Calculated properties

With GGA-PBEsol, we obtain for TiSiC2 (R3m, No. 160) (under uniaxial strain of +1.2% in the [0001] direction) an E(ε) − E(0) of 1.648 meV atom⁻¹ and a uniaxial stress (tension positive) of 3.933 GPa. Calculations on Pb6SeTe5 (P-3m1) (-2% uniaxial strain along [11-20]) with GGA-PBEsol yield an E(ε) − E(0) of 2.019 meV atom⁻¹ and a uniaxial stress (tension positive) of -0.989 GPa. Calculations on Mg3SeTe2 (Imm2, No. 44) (under uniaxial strain of -1.5% in the [100] direction) with PET-MAD-S 1.6 (machine-learned potential) yield an E(ε) − E(0) of 0.987 meV atom⁻¹ and a uniaxial stress (tension positive) of -0.667 GPa. Calculations on GeSi2O6 (C222, No. 21) (+1.5% (001) biaxial strain) with MACE-MPA-0+D3(BJ) (machine-learned potential) yield an E(ε) − E(0) of 2.441 meV atom⁻¹ and an average of the two in-plane principal stresses (tension taken as positive) of 1.793 GPa.